Computed values

Formula, Case, Theory, Remark, Contrib. of named motion to band [%]
a-SiO2 terminated by OH at an areal density of 4.1 nm⁻², "band of the rock of CH3 bonded to Si (the 2nd highest in wavenumber of 3 such; one mode per cell) at the reacting site after the step O-H* + O-SiMe2(NMe2)* → (O)2SiMe2* + HNMe2 (earlier: SiMe2(NMe2)2 binds at O-H and loses NMe2 as HNMe2), 1.5 nm² cell", r2SCAN+rVV10, "one small patch, and a learned potential made the glass; the product may have lower forms", 68